LaIrSn (space group P-62m), (10-10) surface, 19.3 Å film
functional: DFT-HSE06
remark: doubtful: it includes the strain energy of another functional's geometry
surface energy: 1.2 J/m2

monoclinic La3Pd8Cu (space group Cm, No. 8)
functional: DFT-PBEsol
density of states within about 0.4 eV of the Fermi level: 0.460 states/eV per atom

M-type LuTaO4 (space group C2/c, No. 15), substitutional cadmium on the lutetium site (CdLu), 1 out of 4
functional: DFT-HSE06
calculated widest gap near the Fermi level: 4.934 eV
calculated gap between filled and empty levels: 0.199 eV
net spin moment of the cell: 1 μB
largest spin moment on one atom: 0.298 μB

triclinic La3LuW6O24 (space group P1, No. 1)
functional: DFT-r2SCAN
formation energy: -2.9 eV/atom